Simulation summary

## Nb2PdS4Se2 (C2/m, monoclinic)
DFT-LDA results
DOS within ~0.4 eV of E_F: 0.182 states/eV per atom

## Ir2Nb2La (Fmmm, orthorhombic)
OFR2 results
DOS within ~0.4 eV of E_F: 0.658 states/eV per atom

## PtGe (Imm2, orthorhombic), in the SnGe lattice
GGA-PBEsol results
DOS within ~0.4 eV of E_F: 0.532 states/eV per atom
highest Γ-point phonon frequency of the simulation cell: 223.7 cm-1

## Al9CuTi2 (P-3m1, trigonal)
HSE12s results
DOS within ~0.4 eV of E_F: 0.332 states/eV per atom

## Ga4InAlP2Sb4 (Cm, monoclinic)
r²SCAN+SOC results
DOS within ~0.4 eV of E_F: 0.054 states/eV per atom

## NbWS2TeSe (Pm, monoclinic)
HSE06 hybrid DFT results
DOS within ~0.4 eV of E_F: 0.288 states/eV per atom

## Ni2Nb (Cmcm, orthorhombic)
r²SCAN+SOC results
DOS within ~0.4 eV of E_F: 0.596 states/eV per atom

## MoCrW (Fmm2, orthorhombic)
TM results
DOS within ~0.4 eV of E_F: 0.643 states/eV per atom
mixing energy relative to WCr2 and WMo2 in the I4/mmm structure: 37.62 meV atom⁻¹

## Cu2CdO3 (Pmmn, orthorhombic)
BEEF-vdW results
DOS within ~0.4 eV of E_F: 0.326 states/eV per atom

## Ti3Zr3Ge2Si (P-62m, hexagonal)
rMS-RPBEl results
DOS within ~0.4 eV of E_F: 0.699 states/eV per atom

## WPbS4 (P1, triclinic)
vdW-DF-C09 results
DOS within ~0.4 eV of E_F: 0.469 states/eV per atom

## BaCaMo4O8 (Amm2), +1.2% uniaxial strain along [001]
GGA-PBEsol results
DOS within ~0.4 eV of E_F: 0.310 states/eV per atom
strain energy: 1.303 meV atom⁻¹
uniaxial normal stress (compression negative): 2.971 GPa